First-principles data

* hydroxylated monoclinic ZrO2(001), with 7.5 bridging OH per nm², after replacing 0.9 OH per nm² by Br, surface unit cell of 1.07 nm²: r2SCAN+rVV10 pre-modification mean Bader charge of surface Zr that becomes bonded to 1 added Br 2.66 e, average Bader charge on surface Zr atoms with 1 added Br, after surface modification 2.62 e, d_bb(Zr–O), mean over intact back bonds, before modification, surface Zr bonded to 1 added Br 2.139 Å, ⟨d(Zr–O)⟩ of the intact back bonds after modification for surface Zr bonded to 1 of the added Br atoms 2.125 Å
* GaN(0001), with three F for every four top Ga atoms, after adsorbing 7.6 HF per nm², 1.05 nm² cell: r2SCAN+rVV10 (remark: a rebuilt layer, which a real surface needn't reach; the polar slab has an unscreened field) pre-modification mean Bader charge of surface Ga that becomes bonded to 1 added F 1.76 e, average Bader charge on surface Ga atoms with 1 added F, after surface modification 1.83 e, mean bond length before surface modification of the Ga–F and Ga–N backbonds that stay unbroken (surface Ga that binds 1 of the added F atoms) 1.973 Å, post-modification mean length of intact back-bonds to F and N at surface Ga sites with 1 added F 1.985 Å
* SrO-terminated, hydroxylated and reconstructed tetragonal SrTiO3(001) surface with two-Sr-bridging OH and lattice OH, after exchanging 3.3 OH per nm² for Br, surface unit cell of 1.21 nm²: r2SCAN+rVV10 pre-modification mean Bader charge of surface Sr that becomes bonded to 1 added Br 1.63 e, average Bader charge on surface Sr atoms with 1 added Br, after surface modification 1.62 e, d_bb(Sr–O), mean over intact back bonds, before modification, surface Sr bonded to 1 added Br 2.613 Å, ⟨d(Sr–O)⟩ of the intact back bonds after modification for surface Sr bonded to 1 of the added Br atoms 2.619 Å
* Nb(110) + 9.8 N/nm² (adsorbed on the bare surface), surface unit cell of 0.92 nm²: r2SCAN+rVV10 (remark: a rebuilt layer, which a real surface needn't reach) mean Bader charge before the modification, lifted surface Nb bonded to 2 N of the added atoms -0.10 e, Bader charge after modification (mean), lifted surface Nb bonded to 2 added N 0.66 e, ⟨d_Nb–Nb⟩ of intact back bonds prior to surface modification (lifted surface Nb bearing 2 added N) 2.838 Å, average length of the intact Nb–Nb back bonds after surface modification, for a lifted surface Nb bonded to 2 added N 2.994 Å